DFT results

* hydroxylated β-Ga2O3(010) surface with 5.8 terminal and 5.8 bridging OH groups per nm², surface Ga atom (bonded to 5 O, and to Cl of the adsorbate; 1.8 Å below the adsorbate-free surface's top heavy atom) beside reacted SiMe3Cl (split into C3H9Si (on O) and Cl (on Ga)), areal coverage of 0.73 per square nanometer: r2SCAN on r2SCAN+rVV10 geometries (remark: other products may be lower) Bader charge of Ga (ground state) 1.95 e, Bader charge of Ga (with the core hole, counting its charge) 2.33 e
* NiSi2 (#225), Ga-on-Si substitution: DFT-r2SCAN Bader charge of Ga 0.50 e, magnetic moment of Ga 0 μB, relaxation volume 0.8 Å³, shortest Ga-Ni distance 2.40 Å, shortest Ga-Si distance 2.69 Å
* clean GaN(10-10) surface, surface Ga atom (bonded to 3 N, and to O of the adsorbate; 0.1 Å below the adsorbate-free surface's top heavy atom; one of 2 alike) beside reacted H2O2 (split into HO2 (on Ga) and H (on N)), areal coverage of 1.01 per square nanometer: r2SCAN on r2SCAN+rVV10 geometries (remark: other products may be lower) Bader charge of Ga (ground state) 1.63 e, Bader charge of Ga (with the core hole, counting its charge) 1.93 e, range of the initial-state Ga 2p3/2 shifts over the like atoms (highest less lowest) 0.07 eV
* 3C-GaP, pair made of a Zn-on-Ga substitution and a N-on-P substitution, in the q = -1 charge state: DFT-r2SCAN Bader charge of Ga (mean over 3 atoms 2.5 Å from the defect's centre) 0.99 e, Bader charge of P (mean over 3 atoms 3.0 Å from the defect's centre) -0.81 e, Bader charge of P (mean over 5 atoms 3.9 Å from the defect's centre) -0.81 e, Bader charge of Ga (mean over 5 atoms 4.1 Å from the defect's centre) 0.79 e, Bader charge of P (mean over 3 atoms 4.6 Å from the defect's centre) -0.81 e
* Ga interstitial in a-Ta50Si20N30, inserted into the largest voids, then relaxed, average over sites: DFT-r2SCAN (remark: a learned potential made the glass) Bader charge of Ga (at the easiest hop's saddle) -0.29 e, Bader volume of Ga (at the easiest hop's saddle) 16.3 Å³, magnetic moment of Ga (at the easiest hop's saddle) 0 μB, distance from Ga to its nearest atom (at the easiest hop's saddle) 2.32 Å
* Ga single atom + V_Se(top) in free-standing InSe monolayer, adatom binding site reached from the lower side: r2SCAN+rVV10 Bader charge of Ga 0.59 e, Hirshfeld moment of Ga 0.01 μB, net spin moment 1 μB, shortest Ga-Se distance 2.80 Å